DFT results

Q: What does HSE06 give for tetragonal calcium neodymium aluminum oxide CaNdAlO4 [I4mm, no. 107] (remark: without LO-TO splitting)?
A: The top zone-centre optical mode is 755 1/cm.

Task: estimate the PBE0 result for tetragonal barium hafnium oxide Ba2HfO4 [I4/mmm, no. 139] (remark: without LO-TO splitting).
Answer: top zone-centre optical mode 551 1/cm